Crystal; Space group; Case; Method; Remark; Result
isolated slab with 6 metal-atom layers built from bulk P21/c ZrO₂ in the (-111) orientation; -; bare, doped with 1 Sn for Zr per 44 Å² cell, dopants in the outermost cation layer; PBEsol on r²SCAN+rVV10 geometries; the same calculation in r2SCAN+rVV10 missed its lab check; segregation energy from the film's middle (negative if favorable) -0.347 eV per Sn
Al(100) slab, initially bare, with Br surface coverage of 6.3 atoms per square nanometre; -; reaction Br(g) → Br(surface), 1.27 nm² cell; RPBE//r²SCAN+rVV10; "r2SCAN+rVV10 missed its lab check; a rebuilt layer, which a real surface needn't reach"; average reaction energy from zero to this coverage -2.68 eV
Ti₂CN; I4₁/amd, #141; In_N, an ordered alloy; PBEsol on r²SCAN geometries; not checked against measurements; heat of solution of indium (references: bulk In, N₂) 9.68 eV
non-crystalline Ga-Zn oxide of metal composition Ga:Zn = 5:1; -; "O atom (bonded to 2 Ga and 1 Zn; 2.79 Å from the defect) at an O vacancy (charge 0; the missing O was bonded to 3 Ga; nearest metals Ga at 1.3 Å, Ga at 1.4 Å, Ga at 3.0 Å, Ga at 3.2 Å and Ga at 3.5 Å)"; LAK on r²SCAN geometries; "such values missed their lab check; a learned potential made the glass; includes a lasting rearrangement of the glass"; C_Q (e²qQ/h) of ¹⁷O -5.38 MHz
non-crystalline In-Zn oxide of metal composition In:Zn = 2:1; -; "O atom (bonded to 4 In; 2.90 Å from the defect) at an O vacancy holding two H (charge 0; as two H on metals; the missing O was bonded to 2 In and 2 Zn; nearest metals Zn at 2.1 Å, In at 2.3 Å, In at 2.5 Å, In at 3.0 Å and Zn at 3.3 Å)"; r2SCAN meta-GGA; "such values missed their lab check; a learned potential made the glass; includes a lasting rearrangement of the glass"; "C_Q (e²qQ/h) of ¹⁷O -2.75 MHz; η (EFG) 0.16"
MgZnO₂ in space group Pmc2₁ with 3.12% Hf substitution on the Zn sublattice, 6.6×10²⁰ cm⁻³; -; ordered alloy, periodic array of neutral dopants, at the undoped r2SCAN lattice, no spin-orbit coupling; LAK on r²SCAN geometries; not checked against measurements; "computed centre of gravity of the impurity band in the band gap above the top of the valence band 3.00 eV; computed energy of the in-gap impurity band bottom with respect to the valence band edge 2.63 eV; computed energy above the VBM of the top of the impurity band in the bandgap 3.10 eV; filling factor of the impurity band within the energy gap 100 %; Hf site-projected character of the impurity band (IB) within the bandgap 2 %; percentage of the dopant-induced band in the gap residing on the atoms next to hafnium 1 %"
Ni adatom on Ni(111), 3% biaxial tension; -; -; transition-state theory on r²SCAN+rVV10 with RPBE's prefactor; "not checked against measurements; only a scale, as the barrier is under 3 kT"; "single-path hopping rate in the most favourable direction at 100 °C 1.5e+11 s⁻¹; single-path hopping rate in the most favourable direction at 250 °C 3.3e+11 s⁻¹; single-path hopping rate in the most favourable direction at 400 °C 5.1e+11 s⁻¹"
Al₂O₃ on InP(001) (In-term.); -; "added P atom (bonded to 3 O at 1.50 to 1.60 Å and 1 P at 2.16 Å; 0.4 Å into the InP from the interface) at P on In's site (charge +2; 0.4 Å into the InP from the interface) in a stack"; r²SCAN ΔSCF on HSE06 geometries; "atoms' shifts narrowly missed their lab check; one small model of the interface; includes a wider rearrangement of the stack; atoms move off their sites"; ΔBE(P 2p) vs. the interior average of defect-free InP 5.23 eV
(Mg, Zr)-codoped w-GaN with Mg on 8.33% and Zr on 8.33% of cation sites; -; (0001) film at 0% biaxial strain, one quasi-random Ga40Mg4Zr4N48 cell, uniform polarization reversal through the layered hexagonal structure; r²SCAN+rVV10; "this method missed its lab check; real films switch at far lower fields"; "intrinsic coercive field from the maximum slope of the switching path, forward 35.3 MV/cm; Ec,int from the path's maximum slope, backward direction 35.1 MV/cm"
Ge(111) terminated with one Br per outermost Ge atom; -; etch step (*Ge)3GeBr + H2O(g) → (*Ge)3Ge(OH) + HBr(g) (H2O replacing Br), 1.25 nm² cell; r²SCAN+rVV10; -; bond distance of the new Ge–O bond in the final state 1.78 Å
non-crystalline In-Zn oxide of metal composition In:Zn = 5:1; -; O atom (neighbours In at 2.14 Å (which has 6 O), In at 2.14 Å (5 O), Zn at 2.15 Å (5 O), In at 2.25 Å (6 O)), defect-free, quenched sample 6, 1 eV broadening, energy scale calibrated to ZnO's measured peak; LAK with a full core hole on r²SCAN geometries; "not checked against measurements; a learned potential made the glass"; "O K-edge XANES peak height (absolute cross section, peak 1 of 3) 0.92 Mb; O K-edge absorption cross section at the 2nd of 3 peaks 0.75 Mb; O K-edge NEXAFS cross section at the 3rd of 3 maxima 0.33 Mb"
α-cristobalite SiO₂(101) with a single-silanol density of 4.9 nm⁻²; -; band of the symmetric C-H stretch of CH3 bonded to C (2 modes per cell) at the reacting site after the step O-HfCl3* + iPrOH → O-HfCl2(OiPr)* + HCl (earlier: HfCl4 binds at O-H and loses Cl as HCl), 1.6 nm² cell; DFT (PBEsol); "not checked against measurements; another conformer than in r2SCAN+rVV10; the product may have lower forms"; infrared intensity I⊥ (per cell, field perpendicular to the surface plane) 1.9 km/mol
amorphous 1:3:6 indium-gallium-zinc oxide; -; "O atom (bonded to 1 Ga and 3 Zn; 3.58 Å from the defect) at interstitial H (charge +1; as a hydroxyl; nearest metals Zn at 2.5 Å, Ga at 2.7 Å, In at 2.8 Å, Zn at 3.0 Å and Zn at 3.1 Å)"; r2SCAN meta-GGA; "not checked against measurements; a learned potential made the glass; without the cell's charged background, about 0.2 eV higher per unit of positive charge; with the core hole its sign may differ"; "O 1s BE shift (initial state only) vs. mean O BE of the defect-free film 0.08 eV; O 1s binding energy shift without final-state effects, relative to the same atom in the absence of the defect -0.28 eV"
a regular Si-O bond near the interface of SiO2 on Si0.75Ge0.25(001) strained to Si; -; 0.8 Å into the amorphous SiO2 from interface 1, total charge 0, reaction: Si-O + HF → Si-F + H-O; HISS + transition-state theory with a kT/h prefactor; "one path at one site in one model; not checked against measurements"; "log10 of the zero-point-energy-corrected forward reaction frequency in Hz (s⁻¹) at 125 °C -8.8; log10 of the zero-point-energy-corrected forward reaction frequency in Hz (s⁻¹) at 400 °C 0.3; zero-point-corrected log10 of the reverse reaction rate in s⁻¹ at 125 °C 8.9; zero-point-corrected log10 of the reverse reaction rate in s⁻¹ at 400 °C 10.8"
non-crystalline In-Zn oxide of metal composition In:Zn = 1:1; -; Zn atom (bonded to 4 O at 1.93 to 2.04 Å), defect-free, quenched sample 7; r2SCAN meta-GGA; "such values missed their lab check; a learned potential made the glass"; "⁶⁷Zn quadrupole coupling constant (C_Q) 11.4 MHz; η (EFG) 0.71"
reaction Ir(C2H4)2(Cp)* → Ir(cyclo[CCHCHCHCH])(C2H4)2* + H* on Ir(211) precovered with 7.7 CO per nm²; -; 1.82 nm² cell; RPBE//rev-vdW-DF2; "the barrier may be far too high, as the top wasn't joined to the reactant; no saddle, as the path falls straight to the products; the reactant is unbound in this method, so this means little"; ΔE_max of the proposed path vs. adsorbed reactant 1.73 eV
HfO₂ (hafnium oxide); Pca2₁, #29; C_O-Si_Hf pair, charge +4, at a 4-fold site of O, C1 symmetry, local vibrational mode: the 3rd highest of 5; PBEsol at r²SCAN's lattice; its lab check passed, but had no case like this; mode frequency (harmonic) 876 cm⁻¹
gaseous PH2(NHtBu); -; name: (tert-butylamino)phosphine; G0W0@ωB97X-D3(BJ)//ωB97X-D3(BJ); not checked against measurements; "ionization energy of occupied level 13, counted from the highest, degenerate levels grouped 20.2 eV; ionization energy of occupied level 14, counted from the highest, degenerate levels grouped 22.5 eV; ionization energy of occupied level 15, counted from the highest, degenerate levels grouped 24.7 eV; ionization energy of occupied level 16, counted from the highest, degenerate levels grouped 28.0 eV"
short-circuited TiN(111)/HfO₂(001)/TiN(111) capacitor with a polar Pca2_1 film and Ti-terminated electrodes; -; 8 cation planes thick, rock-salt TiN strained to fit the film, abrupt single-domain model, polarization counted from cubic fluorite, with 1/2 O added for each outermost cation at its top interface, at the bottom electrode; LDA on r²SCAN+rVV10 geometries; "the same calculation in r2SCAN+rVV10 missed its lab check; includes any change in the interface's bonding"; ferroelectric modulation of the electron barrier height (polarisation away from minus towards the electrode) -0.25 eV
a shorted capacitor of tetragonal (P4mm) PbZr0.5Ti0.5O3 (001) between Pd(001) electrodes; -; 17 cation planes thick, ending in (Zr,Ti)O2, ordered alloy, fcc Pd strained to fit the film, abrupt single-domain model, planes counted from the interface that the polarization points away from; r²SCAN+rVV10; not checked against measurements; "avg. cation Bader charge, cation plane no. 7 2.46 e; avg. cation Bader charge, cation plane no. 8 1.40 e; avg. cation Bader charge, cation plane no. 9 2.46 e; avg. cation Bader charge, cation plane no. 10 1.40 e; avg. cation Bader charge, cation plane no. 11 2.46 e; avg. cation Bader charge, cation plane no. 12 1.40 e"
clean (110) facet of GaAs; -; "etch step *AsH2 + *AsH → *As + AsH3(g) (AsH3 forming from AsH2 and a neighbouring AsH; once the site has reacted with 3 HCl), 1.35 nm² cell"; HSE06-D3(BJ)//r²SCAN+rVV10; "not checked against measurements; other bonds change too; the initial surface may have a lower form"; reaction energy (to the separated products, at the best site found) 1.02 eV
layered hexagonal (held flat) AlN with Ga on 8.33% of the cation sites and Y on 8.33% of the cation sites; -; stress-free, one quasi-random Al40Ga4Y4N48 cell; DFT-LDA; not checked against measurements; "cell length a 3.341 Å; lattice constant c 4.225 Å"
reaction MoCp(CO)2(NO)* → Mo(CO)2(NO)* + (Cp)* on Mo(321) precovered with 10.8 NH per nm²; -; 1.67 nm² cell; harmonic transition-state theory on RPBE//rev-vdW-DF2; "the barrier may be far too high, as the path may not begin at the reactant's lowest pose; only an estimate, as no saddle converged; may be too fast, as any rise to the separated fragments isn't counted"; log₁₀ of the reaction probability per gas-surface collision at 300 °C, without blocking by the layer -32.7
otherwise bare Si(001)-2×1; -; reaction F* + H* → HF(g) (recombinative desorption) at neighbouring atoms of two dimers in one row (Si-F and Ge-H), 2.36 nm² cell; transition-state theory on RPBE//r²SCAN+rVV10; "r2SCAN+rVV10 missed its lab check on barriers; the reference surface relaxed to a lower form"; "lg(k/s⁻¹) for passage through the transition state at 400 °C -2.8; lg(k/s⁻¹) for passage through the transition state at 600 °C 0.9; lg(k/s⁻¹) for passage through the transition state at 800 °C 3.2; lg(k/s⁻¹) for passage through the transition state at 1000 °C 4.8"